Computed values

CsRb2InCl4 [P2/m] by PET-OMat-S (machine-learned potential) => elastic Debye temperature 147.5 K
MgHfZn [P4/nmm] by N12 => volume 18.8 Å³/atom
SnMgSe2 [P63mc], +0.8% uniaxial strain along [1-100] by hybrid DFT (HSE06) => calculated band gap 1.47 eV
KNa2LaI6 [R3] by PBE0 => calculated band gap 5.29 eV
NiGe [Pmmn] by DFT (PBEsol) => lowest optical phonon at the zone centre (negative if imaginary) 123.3 cm⁻¹
NaHgSe [C2/m] by optB88-vdW => volume 28.6 Å³/atom
TiMo3 [Fm-3m] by DFT (PBEsol) => density of states within about 0.2 eV of the Fermi level 0.778 states/eV per atom, mean Fermi velocity 5.736 10⁵ m/s, shear modulus (Hill average) 81.21 GPa, Young's modulus (Hill average) 218.7 GPa, elastic constant C11 394.6 GPa, elastic constant C12 159.8 GPa
Au2Ge2BiSb [Pm] by hybrid DFT (HSE06) (remark: doubtful: it relaxed to a cell whose proportions differ from the given one's by over 8%) => formation energy 0.14 eV/atom
Fe4PdPt3 [I4/mmm] by PET-OMat-S (machine-learned potential) => lowest optical phonon at the zone centre (negative if imaginary) 64.96 cm⁻¹
Mg3V2O8 [Cmce] by DFT (r2SCAN) => calculated smallest direct gap 3.726 eV; vs experimental value: optical gap 3.85 eV (fundamental absorption boundary, optical absorption)
chalcopyrite Ga0.5Al0.5As by mBEEF => volume 22.9 Å³/atom
Mg3BN3 [P63/mmc], at 4 GPa by hybrid DFT (HSE06) => calculated band gap 2.65 eV